First-principles data

With MS-B86bl, we obtain for cubic GaTa3 (space group No. 223) a density of states within about 0.2 eV of the Fermi level of 1.305 states/eV per atom.
Calculations on tetragonal CuTa (space group No. 123) with LDA yield a density of states within about 0.2 eV of the Fermi level of 0.800 states/eV per atom and a mean Fermi velocity of 5.473 10⁵ m/s.
Calculations on trigonal La3P2S (space group No. 164) with PBEsol+D3(BJ) yield a density of states within about 0.2 eV of the Fermi level of 0.293 states/eV per atom.
With HSE06, we obtain for rhombohedral Pd3Si2 (space group No. 166) (+2.4% biaxial strain in the (0001) plane) a density of states within about 0.2 eV of the Fermi level of 0.323 states/eV per atom and a mean in-plane stress, positive in tension of 4.941 GPa.
With WC, we obtain for monoclinic WTaGe2 (space group No. 6) a density of states within about 0.2 eV of the Fermi level of 0.523 states/eV per atom and a mean Fermi velocity of 5.018 10⁵ m/s.
Calculations on Sc2RuNi (space group P4/mmm) with r2SCAN+rVV10 yield a density of states within about 0.2 eV of the Fermi level of 0.380 states/eV per atom.
Calculations on hexagonal Pd3Nb (space group No. 194) with WC yield a density of states within about 0.2 eV of the Fermi level of 0.574 states/eV per atom.
With r2SCAN, we obtain for monoclinic Pt2Ru4WTa (space group No. 12) a density of states within about 0.2 eV of the Fermi level of 0.663 states/eV per atom.
With TPSS, we obtain for tetragonal CuAuPt2 (space group No. 123) a density of states within about 0.2 eV of the Fermi level of 0.901 states/eV per atom and a mean Fermi velocity of 3.958 10⁵ m/s.
Calculations on hexagonal Co2Ru3Mo (space group No. 187) with rMS-RPBEl yield a density of states within about 0.2 eV of the Fermi level of 0.949 states/eV per atom, a spin polarisation near the Fermi level of 1.58 % and a largest spin moment on one atom of 1.396 μB.
With optB88-vdW, we obtain for orthorhombic NiMo (space group No. 51) a density of states within about 0.2 eV of the Fermi level of 0.928 states/eV per atom.
Calculations on trigonal ordered Si0.5Ge0.25Sn0.25 (space group No. 156) (-3% biaxial strain in the (10-10) plane, other dimensions held) with HSE06 yield a density of states within about 0.2 eV of the Fermi level of 0.057 states/eV per atom.
Calculations on tetragonal Al2RhTi (space group No. 123) (on the lattice of TiAgAl2) with WC yield a density of states within about 0.2 eV of the Fermi level of 0.688 states/eV per atom and a mean Fermi velocity of 3.488 10⁵ m/s.
Calculations on hexagonal Ga3Ir2Ti3 (space group No. 189) with v2-sregTM yield a density of states within about 0.2 eV of the Fermi level of 0.374 states/eV per atom.
With rMS-RPBEl, we obtain for orthorhombic WNb (space group No. 65) a density of states within about 0.2 eV of the Fermi level of 0.647 states/eV per atom and a mean Fermi velocity of 7.371 10⁵ m/s.
With SCAN, we obtain for hexagonal AlNi2Nb (space group No. 194) a density of states within about 0.2 eV of the Fermi level of 0.555 states/eV per atom.
With PBEsol, we obtain for orthorhombic Ag5Ni (space group No. 65) (-0.75% biaxial strain in the (001) plane) a density of states within about 0.2 eV of the Fermi level of 0.390 states/eV per atom, an energy relative to the unstrained cell of 0.565 meV/atom and a mean in-plane stress, positive in tension of -0.781 GPa.
Calculations on tetragonal AlGa2Ir3 (space group No. 123) with TM (remark: doubtful: the cell isn't fully relaxed) yield a density of states within about 0.2 eV of the Fermi level of 0.361 states/eV per atom.
Calculations on tetragonal ordered Hf0.5Zr0.5B (space group No. 123) with PBEsol yield a density of states within about 0.2 eV of the Fermi level of 0.562 states/eV per atom and a mean Fermi velocity of 6.542 10⁵ m/s.
With MS0, we obtain for tetragonal GaCu6Hf (space group No. 123) (on the lattice of HfRh6Ga) a density of states within about 0.2 eV of the Fermi level of 0.586 states/eV per atom.
With HSE06, we obtain for rhombohedral MoW4Ta2 (space group No. 166) a density of states within about 0.2 eV of the Fermi level of 0.295 states/eV per atom, a shear modulus (Hill average) of 134.6 GPa, a Young's modulus (Hill average) of 349.5 GPa, an elastic constant C11 of 461.0 GPa, an elastic constant C12 of 193.5 GPa and an elastic constant C13 of 217.8 GPa.
Calculations on rhombohedral AlPt3Sc2 (space group No. 166) with r2SCAN yield a density of states within about 0.2 eV of the Fermi level of 0.458 states/eV per atom, a Drude plasma energy (mean over directions) of 4.582 eV, a Drude plasma energy (in the basal plane) of 3.338 eV, a Drude plasma energy (along c) of 6.380 eV, a resistivity times mean free path, ρλ (mean over directions) of 13.37 10⁻¹⁶ Ω m² and a resistivity times mean free path, ρλ (in the basal plane) of 24.28 10⁻¹⁶ Ω m².
Calculations on tetragonal MoTa4 (space group No. 87) with HSEsol yield a density of states within about 0.2 eV of the Fermi level of 0.801 states/eV per atom.
With MS0, we obtain for Heusler Fe2MnSi (-0.75% uniaxial strain along [001]) a density of states within about 0.2 eV of the Fermi level of 0.376 states/eV per atom, a mean Fermi velocity of 2.137 10⁵ m/s, a spin polarisation near the Fermi level of 99.98 %, a largest spin moment on one atom of 2.594 μB, an energy relative to the unstrained cell of -24.39 meV/atom and a uniaxial stress, positive in tension of 4.963 GPa.
Calculations on MgAgCu2 (space group I4/mmm) with HSE06 yield a density of states within about 0.2 eV of the Fermi level of 0.246 states/eV per atom and a mean Fermi velocity of 14.26 10⁵ m/s.
Calculations on tetragonal CdZr2Mg2 (space group No. 139) with HSE06 yield a density of states within about 0.2 eV of the Fermi level of 0.705 states/eV per atom.
Calculations on tetragonal VW2Al3 (space group No. 123) (on the lattice of Ta3W2V) with r2SCAN yield a density of states within about 0.2 eV of the Fermi level of 0.743 states/eV per atom, a spin polarisation near the Fermi level of 19.31 % and a largest spin moment on one atom of 2.882 μB.
Calculations on TaNi4Al5 (space group P4/mmm) with mBEEF yield a density of states within about 0.2 eV of the Fermi level of 0.366 states/eV per atom.
With HSE06, we obtain for tetragonal In2AuSrGe (space group No. 107) (+1% uniaxial strain along [110], other dimensions held) a density of states within about 0.2 eV of the Fermi level of 0.221 states/eV per atom, an energy relative to the unstrained cell of 0.704 meV/atom and a uniaxial stress, positive in tension of 0.913 GPa.
With SCAN, we obtain for L12 Rh3Zr a density of states within about 0.2 eV of the Fermi level of 0.798 states/eV per atom and a mean Fermi velocity of 4.684 10⁵ m/s.
With r2SCAN, we obtain for tetragonal SnNi6Ta (space group No. 123) a density of states within about 0.2 eV of the Fermi level of 0.550 states/eV per atom.
Calculations on orthorhombic Al5RhMoNb (space group No. 25) with PBEsol yield a density of states within about 0.2 eV of the Fermi level of 0.551 states/eV per atom, a shear modulus (Hill average) of 73.67 GPa, a Young's modulus (Hill average) of 190.7 GPa, a Poisson's ratio (Hill average) of 0.294, a longitudinal speed of sound in a polycrystal of 6.543 km/s and a transverse speed of sound in a polycrystal of 3.534 km/s.